DFT results

DFT-r2SCAN gives K2ZrPoO6 (No. 225) an a of 8.242 angstrom, a crystal density of 5.628 g/cm3 and a mean NN distance of 2.216 angstrom.
r2SCAN+rVV10 gives MgSn5O6 (No. 99) (at 3 GPa) an a of 3.792 angstrom, a cell parameter along the c axis of 13.31 angstrom, a crystal density of 6.194 g/cm3 and a mean NN distance of 2.141 angstrom.
DFT-r2SCAN gives RbKMoCl4Br2 (No. 5) (+1.2% uniaxial strain along [001]) an a of 10.02 angstrom, a length of lattice vector b of 9.920 angstrom, a cell parameter along the c axis of 7.301 angstrom, a crystal density of 3.246 g/cm3, a mean NN distance of 2.671 angstrom and a min. Rb–1NN distance of 3.509 angstrom.
DFT-r2SCAN gives ZrTa3Pt2Ge4 (Cm) (+0.5% uniaxial strain along [001]) an a of 10.59 angstrom, a length of lattice vector b of 3.681 angstrom, a cell parameter along the c axis of 9.779 angstrom, a crystal density of 12.94 g/cm3, a mean NN distance of 2.553 angstrom and a min. Ge–1NN distance of 2.394 angstrom.
DFT-r2SCAN predicts that Ti4NiAg (No. 123) (-2% biaxial strain in the (110) plane) has an a of 2.975 angstrom, a cell parameter along the c axis of 10.52 angstrom, a crystal density of 6.392 g/cm3, a mean NN distance of 2.660 angstrom, a min. Ti–1NN distance of 2.551 angstrom and a maximum distance from Ti to its first-shell neighbors of 3.014 angstrom.
DFT-PBEsol gives Ce4CuPt3In2 (No. 38) an a of 3.735 angstrom, a length of lattice vector b of 10.90 angstrom, a cell parameter along the c axis of 10.83 angstrom, a crystal density of 10.84 g/cm3 and a mean NN distance of 2.839 angstrom.
DFT-r2SCAN predicts that PtAg3 (No. 221) (at 8 GPa) has an a of 3.987 angstrom, a crystal density of 13.59 g/cm3, a mean NN distance of 2.820 angstrom, a min. Pt–1NN distance of 2.820 angstrom, a maximum distance from Pt to its first-shell neighbors of 2.820 angstrom and a relative change in volume ΔV/V0 of -4.925 %.
DFT-PBEsol gives Sc6Te2S (C2/m) an a of 11.29 angstrom, a length of lattice vector b of 3.765 angstrom, a cell parameter along the c axis of 9.037 angstrom, a crystal density of 4.819 g/cm3, a mean NN distance of 2.688 angstrom and a β angle of the conventional unit cell of 92.14 deg.
DFT-HSE06 gives GaAl2As3 (No. 156) (+3.6% biaxial strain in the (0001) plane) an a of 4.157 angstrom, a cell parameter along the c axis of 19.33 angstrom, a crystal density of 4.001 g/cm3, a mean NN distance of 2.461 angstrom, a min. Al–1NN distance of 2.456 angstrom and a maximum distance from Al to its first-shell neighbors of 2.517 angstrom.
DFT-r2SCAN predicts that Sn3As4 (No. 215) (at 3 GPa) has an a of 5.699 angstrom, a crystal density of 5.882 g/cm3, a mean NN distance of 2.620 angstrom, a min. Sn–1NN distance of 2.620 angstrom, a maximum distance from Sn to its first-shell neighbors of 2.620 angstrom and a relative change in volume ΔV/V0 of -5.974 %.
HSE06+D3 gives Hf2TiSSe5 (P3m1) an a of 3.659 angstrom, a cell parameter along the c axis of 18.66 angstrom, a crystal density of 6.382 g/cm3, a mean NN distance of 2.594 angstrom, a min. Se–1NN distance of 2.567 angstrom and a maximum distance from Se to its first-shell neighbors of 2.655 angstrom.
DFT-r2SCAN gives V2Ru3Ir3 (No. 166) an a of 5.357 angstrom, a cell parameter along the c axis of 13.16 angstrom, a crystal density of 14.96 g/cm3, a mean NN distance of 2.679 angstrom, a min. Ru–1NN distance of 2.679 angstrom and a maximum distance from Ru to its first-shell neighbors of 2.683 angstrom.